Computed values

LaMgSb3 (Pbcm), 121Sb Mössbauer spectrum; r²SCAN+rVV10; average Mössbauer isomer shift (IS) referenced to InSb: -0.47 mm/s
MgSrI4 (P2/m); r²SCAN+rVV10; formation energy: -1.54 eV/atom
Mg3Cu5 (Cmmm); r²SCAN; Cu 3d partial density of states at the Fermi level per eV per Cu atom: 0.070
Zr3NbRu2 (P4/mmm); r²SCAN; Zr 4d partial density of states at the Fermi level per eV per Zr atom: 0.49; Nb 4d partial density of states at the Fermi level per eV per Nb atom: 1.12; Ru 4d partial density of states at the Fermi level per eV per Ru atom: 0.28
CsYI4 (C2/c); r²SCAN+rVV10; average partial charge on cesium by Bader partitioning: 0.85 e; average partial charge on yttrium by Bader partitioning: 1.98 e; average partial charge on iodine by Bader partitioning: -0.71 e
In2Pd5Mg (I4/mmm); r²SCAN; Im ε_inter at ħω = 0.5 eV: 55; Im ε_inter at ħω = 0.75 eV: 30; Im ε_inter at ħω = 1 eV: 22; Im ε_inter at ħω = 1.25 eV: 18; Im ε_inter at ħω = 1.5 eV: 16; Im ε_inter at ħω = 2 eV: 11
Sn2PrLi (Cmcm); r²SCAN; Fermi-level density of states g(EF) in the presence of SOC: 0.26 per eV per atom
RhTbGe (Pnma); r²SCAN; plasma frequency: 3.09 eV; rms band velocity at the Fermi level: 4.06 ×10⁵ m/s; product of resistivity and mean free path: 21.8 ×10⁻¹⁶ Ω m²; lowest Drude plasma frequency: 2.69 eV; Drude plasma energy (maximum over directions): 3.56 eV; product of resistivity and electron mean free path along the most favourable axis: 15.9 ×10⁻¹⁶ Ω m²
YRbFr2F6 (Fm-3m); r²SCAN; average partial charge on francium by Bader partitioning: 0.94 e; average partial charge on rubidium by Bader partitioning: 0.90 e; average partial charge on yttrium by Bader partitioning: 2.35 e; average partial charge on fluorine by Bader partitioning: -0.85 e
HgTl2Br2 (P2_1/m); r²SCAN+rVV10; volume: 33.4 Å³ per atom
K3AuI2 (Immm); r²SCAN+rVV10; electron effective mass m*: 1.10 m_e
SnAuPt6 (P4/mmm); r²SCAN; Im ε_inter at ħω = 0.5 eV: 84; Im ε_inter at ħω = 0.75 eV: 55; Im ε_inter at ħω = 1 eV: 35; Im ε_inter at ħω = 1.25 eV: 32; Im ε_inter at ħω = 1.5 eV: 31; Im ε_inter at ħω = 2 eV: 26
Bi2S3 (R-3m); r²SCAN+rVV10; valence-band separation Ev1 − Ev2: 0.78 eV
Zr2ThBa3O9 (P-3m1); r²SCAN; electron occupation of the 5p subshell per barium atom: 5.9; barium 5p band centre (filled states only, valence band top at zero): -11.18 eV; electron occupation of the 6d subshell per thorium atom: 1.6; thorium 6d band centre (filled states only, valence band top at zero): -2.50 eV; electron occupation of the 5f subshell per thorium atom: 0.8; thorium 5f band centre (filled states only, valence band top at zero): -1.35 eV
FeIrPt2 (Cmmm); r²SCAN; mean ε2 over 800–2500 nm (interband only, no Drude term): 50
C7H15NO5 (P2_1); r²SCAN+rVV10; electron effective mass m*: 3.80 m_e
NiCo3 (Cmmm); r²SCAN; shortest Co–Co bond length: 2.47 Å; minimum cobalt–nickel bond distance d_min: 2.47 Å
SnCu3 (I4/mmm); r²SCAN; C11: 161 GPa; C12: 109 GPa; C13: 109 GPa; C33: 162 GPa; C44: 60.0 GPa; C66: 54.9 GPa
NbTaSe4 (P-6m2); r²SCAN+rVV10; modulus of elasticity in shear: 28.6 GPa; elastic modulus (E): 70.8 GPa; Poisson's ratio: 0.24; mass density: 7.32 g/cm^3; incompressibility K: 33.8 GPa; universal anisotropy: 4.1
Fe2Cs4S5 (P-1); r²SCAN+rVV10; C44: 13.7 GPa; C55: 8.6 GPa; C66: 14.1 GPa; C14: -0.6 GPa; C15: -3.7 GPa; C16: -3.2 GPa
AlInSrS4 (Cmcm); r²SCAN+rVV10 shifted to the HSE06 gap; n (E ∥ a, λ = 589 nm): 2.14; n (E ∥ b, λ = 589 nm): 2.24; index of refraction for c-polarized light (589 nm): 2.26
V3GeC (Cmcm); r²SCAN; Re(ε) at 633 nm: -2.1; imaginary dielectric function ε2(633 nm): 21
GaNiTi (P-6m2); r²SCAN; mean ε2 over 800–2500 nm (interband only, no Drude term): 26
MgPd2Zn3 (C2/m); r²SCAN; formation energy: -0.45 eV/atom
La8Bi3SbTe4 (R-3m); r²SCAN+rVV10; minimum lanthanum–antimony bond distance d_min: 3.23 Å; minimum lanthanum–bismuth bond distance d_min: 3.26 Å; minimum lanthanum–tellurium bond distance d_min: 3.27 Å
InBiSr2Te5 (Cmc2_1); r²SCAN+rVV10; computed min. direct gap: 1.19 eV; computed band-gap energy (incl. SOC): 0.91 eV
ZrHg3Se2Cl6 (P-3m1); HSE06; computed band gap Eg: 3.89 eV
Zn3Au3Zr2 (R3m); r²SCAN; minimum gold–zinc bond distance d_min: 2.75 Å; minimum zirconium–gold bond distance d_min: 2.76 Å; shortest Zn–Zn bond length: 2.81 Å
LiSrRuF6 (P312); r²SCAN shifted to the HSE06 gap; threshold energy for direct absorption of 1 per micrometer: 4.78 eV; computed blueshift of the absorption onset from the bandgap: 2.01 eV; threshold energy for direct absorption of 10 per micrometer: 7.14 eV; α at 589 nm (direct transitions only): 0.00 per μm; theoretical maximum power conversion efficiency of a 0.5 μm thick solar cell from direct absorption: 0.5 %
Ta2Ru5Rh (Pbam); r²SCAN; electron occupation of the 5d subshell per tantalum atom: 3.8; barycentre of the filled part of the Ta 5d band referenced to the Fermi energy: -2.92 eV; electron occupation of the 4d subshell per ruthenium atom: 7.2; barycentre of the filled part of the Ru 4d band referenced to the Fermi energy: -2.65 eV; electron occupation of the 4d subshell per rhodium atom: 8.2; barycentre of the filled part of the Rh 4d band referenced to the Fermi energy: -3.06 eV
InSc2Te4 (Cmcm); r²SCAN+rVV10; electronic density of states at the Fermi level N(EF): 0.18 per eV per atom
Ba2Mn2AlF11 (P32); r²SCAN+U; hole effective mass along the c axis: 20 m_e